First-principles data

1. ThZr2O6 [P-1], (10-1) slab: r²SCAN E_surf 1.01 J/m2